Computed values

Task: estimate the r2SCAN meta-GGA result for Co substituting for Ru at the RuAl(110)/Si-terminated 3C-SiC(111) coincidence interface (one solute atom per 1.64 nm², matched at 13:20 surface cells, rotated by 16.1°, SiC strained by 0.8% and -1.3%) (remark: this method missed its lab check; an idealized interface, with no sites tried inside the SiC).
Answer: change in Griffith work of interfacial separation per solute atom (Rice-Wang, negative if embrittling), solute on the RuAl fracture surface 0.06 eV and solute-induced change in the work of separation per unit area, with the solute left on the RuAl fracture surface 0.01 J/m^2

Q: What does r2SCAN meta-GGA give for Ge on Ta's site in Ta2AlC in P63/mmc?
A: The atomic magnetic moment of germanium is 0 Bohr magnetons, the defect relaxation volume is 3.2 Å³, the nearest Ge–Al separation is 2.52 Å, the nearest Ge–C separation is 2.90 Å and the nearest Ge–Ta separation is 3.14 Å.

Q: What does optB88-vdW//rev-vdW-DF2 give for the reaction Hf(N(CH3)2)2(NH3)(Cp)* → Hf(N(CH3)2)2(NH2)(Cp)* + H* on Hf/N-terminated HfN(100) (remark: this method puts whole depositions too far uphill)?
A: The reaction energy relative to isolated adsorbed species, without coadsorbate interactions is -1.72 eV.

Q: What does PBEsol on HSE06 geometries give for the (F_O–Ta_Hf) defect complex in ordered Hf₀.₅Zr₀.₅O₂ in Pc, No. 7 (polar orthorhombic phase, Hf and Zr in alternate (001) planes, charge -1, spin 1/2, on the O site with 2 Hf and 2 Zr at a mean 2.19 Å, about C1 symmetry, nucleus: Zr with 7 O at 2.04 to 2.31 Å, 3.17 Å from the atom with the most spin) (remark: this charge is never the stable one)?
A: The N↑ − N↓ in the atom's Voronoi cell is 0.117 electrons.

Task: estimate the RPBE ΔSCF on r²SCAN+rVV10 geometries result for a C atom (in C7H9Ru; bonded to 3 H and C) of the adsorbed product of the step Ru(EtCp)2 → Ru(EtCp)* + EtCp* on pristine Ru(0001) (coverage 0.99 per nm²) (remark: its lab check passed, but had no case like this; the product may have lower forms).
Answer: C 1s core-level binding energy relative to EF (calibrated against one experimental peak) 284.82 eV

Q: What does r2SCAN meta-GGA give for the (Ag_Si–Hᵢ) defect complex in Si-I (in its lowest form at each charge) (remark: the spin is unsure)?
A: The P_min (q = 0), lowest principal value of the elastic dipole tensor Pij (P > 0 for expansion) is 6.3 eV, the intermediate eigenvalue of the elastic dipole tensor in charge state 0 (positive for lattice expansion) is 6.3 eV and the highest principal component of the elastic dipole tensor, P_max (charge state 0, positive for expansion of the host) is 12.3 eV.

Q: What does ωB97X-D3(BJ) give for gaseous PH(NEtMe)2⁺ (doublet, cation of: bis(ethylmethylamino)phosphine)?
A: The stockholder (Hirshfeld) charge on P is 0.39 e, the Hirshfeld charge of the lone H atom attached to the central P atom is 0.05 e, the least positive Hirshfeld charge on one ethylmethylamido ligand is 0.21 e, the most positive Hirshfeld charge on one ethylmethylamido ligand is 0.35 e, the spin population (Hirshfeld) of the phosphorus atom is 0.42 and the Hirshfeld spin population of the monatomic H ligand on the central P is 0.04.

Task: estimate the RPBE//rev-vdW-DF2 result for the CH₂OH adsorbate on Rh(211) with an existing adlayer of 1.7 C5H4Me per nm² (1.78 nm² cell) (remark: the same calculation in rev-vdW-DF2 missed its lab check on clean surfaces; the layer has a lower arrangement that the search missed; the clean surface's cell may differ in width).
Answer: change in adsorption energy relative to the clean surface (positive = weaker binding) 0.22 eV

Q: What does r²SCAN+rVV10 give for a surface O atom (bonded to 3 Hf, and to S of the adsorbate; 1.0 Å below the adsorbate-free surface's top heavy atom) beside intact adsorbed SO2 on HfO₂(1̄11) (monoclinic, hydroxylated, 2.3 terminal OH nm⁻² + 2.3 bridging OH nm⁻²) (coverage 0.76 per nm²)?
A: The smallest bond length d(O–Hf) is 2.12 Å, the largest bond length d(O–Hf) is 2.51 Å and the length of the O-S bond to the adsorbed species is 1.65 Å.

Q: What does ωB97M-V//ωB97X-D3(BJ) give for an intermediate of the gas-phase protolysis Pt(CH3)2CpI + HI → Pt(CH3)CpI2 + CH4 (singlet, whose only reacting bonds are the old Pt-C and the new H-C) (remark: not checked against measurements)?
A: The enthalpy change from the free reactants at 298 K is 100.5 kJ mol⁻¹.

Q: What does RPBE on r²SCAN+rVV10 geometries give for a RuAl(110)/Pca2_1-Hf₀.₅Zr₀.₅O₂(001)/RuAl(110) heterostructure under short-circuit boundary conditions (8 cation planes thick, ordered alloy, CsCl-type RuAl strained to fit the film, abrupt single-domain model, polarization counted from cubic fluorite, with 1/2 O added and 1/2 H added for each outermost cation at its top interface, polarized away from the top interface) (remark: not checked against measurements)?
A: The shift in the top-electrode electron injection barrier, referenced to the stoichiometric interface is -0.01 eV.

Q: What does r2SCAN meta-GGA give for migration of the Y interstitial in WN in Pm3̄m, No. 221 (remark: not checked against measurements)?
A: The activation energy for migration in three dimensions is 6.38 eV and the highest saddle-point energy along the Y diffusion path relative to bulk Y is 7.08 eV.

Task: estimate the r²SCAN+rVV10//rev-vdW-DF2 result for the reaction MoO2(acac)2* → MoO2(CH3C(O)CC(CH3)O)(acac)* + H* on Mo(110) precovered with 9.1 O per nm² (1.75 nm² cell, acac: acetylacetonate) (remark: the same calculation in rev-vdW-DF2 missed its lab check on clean surfaces' barriers; the barrier may be too high, as the path starts above the reactants' lowest state).
Answer: activation energy from the adsorbed reactant 1.38 eV, ETS − E(gas-phase reactant) -4.34 eV and transition-state energy relative to that on the clean surface, both referenced to the gas phase 1.65 eV

Task: estimate the r²SCAN on HSE06 geometries result for the (Na_Zn–Na_Zn) defect complex in wurtzite ZnO in P6₃mc, No. 186 (charge -1, spin 1/2, about Cs symmetry, nucleus: O with 3 Zn at 1.92 to 1.93 Å and 1 Na at 2.19 Å, 3.3 Å from the atom with the most spin).
Answer: nuclear quadrupole coupling constant of ¹⁷O 3.70 MHz and N↑ − N↓ in the atom's Voronoi cell 0.040 electrons

Task: estimate the LAK on r²SCAN geometries result for an O atom (bonded to 4 Zn; 3.50 Å from the defect) at interstitial H (charge +1; as a hydroxyl; nearest metals Zn at 2.4 Å, Zn at 2.5 Å, Zn at 2.7 Å, In at 2.8 Å and Zn at 3.0 Å) in a-InZnO (In:Zn = 1:3) (remark: such values missed their lab check; a learned potential made the glass).
Answer: electric quadrupole coupling constant C_Q of the O-17 nucleus 2.71 MHz

Task: estimate the r²SCAN ΔSCF on r²SCAN+rVV10 geometries result for a C atom (bonded to 3 H and Si; one of 3 alike) of intact adsorbed SiMe3Cl on bare h-La₂O₃(0001) (coverage 0.83 per nm²) (remark: not checked against measurements; at best metastable, as a reacted form is lower; a little less sure, as it converged slowly).
Answer: C 1s core-electron binding energy shift (ΔCEBE) from the C site with 3 H and one Si as bonded neighbours in an isolated SiMe3Cl molecule -0.80 eV and ΔEFS, final-state part of the C 1s CLS referenced to C bound to 3 H and Si in gaseous (CH3)3SiCl -1.20 eV